Compound, System, Theory, Remark, "Core-level O 1s binding energy (from the vacuum level of the adsorbate-free surface, calibrated to one measured line) [eV]", Core-level O 1s binding-energy shift (relative to the substrate's own line) [eV]
"hydroxylated monoclinic ZrO2(-111), with 4.5 bridging OH per nm²", "surface O atom (bonded to 3 Zr, and to Si of the adsorbate; 1.1 Å below the adsorbate-free surface's top heavy atom) beside intact adsorbed SiH4, coverage 0.75 per nm²", HSE06 ΔSCF on r2SCAN+rVV10 geometries, "its lab check passed, but had no case like this; a bond of the surface opens", 534.95, 0.32
fluorinated wurtzite ZnO(10-10) (F coverage 11.9 nm⁻²), "surface O atom (bonded to 2 Zn, and to B of the adsorbate; 1.5 Å below the adsorbate-free surface's top heavy atom) beside reacted BCl3 (split into BCl2 (on O) and Cl (on Zn)), at a coverage of 0.75/nm²", HSE06 ΔSCF on r2SCAN+rVV10 geometries, "its lab check passed, but had no case like this; the surface is metastable, as it has a lower form; other products may be lower", 538.90, 1.66
clean (0001)-oriented α-Al2O3 surface, "O atom (bonded to C, and to Al of the surface; O-C 1.24 Å, O-surface Al 1.95 Å) of intact adsorbed dicobalt hexacarbonyl tert-butylacetylene, at a coverage of 0.73/nm²", PBEsol ΔSCF on r2SCAN+rVV10 geometries, "its lab check passed, but had no case like this; a bond of the surface opens; less sure, as electrons probably drifted into a level that the hole pulls down", 537.78, 2.31
surface-hydroxylated m-HfO2(-111) (2.3 OH_t and 2.3 OH_br per nm²), "O atom (bonded to C and Hf, and to Hf of the surface; one of 2 alike) of intact adsorbed Hf(OtBu)4, at a coverage of 0.57/nm²", PBEsol ΔSCF on r2SCAN+rVV10 geometries, "its lab check passed, but had no case like this", 536.13, 0.78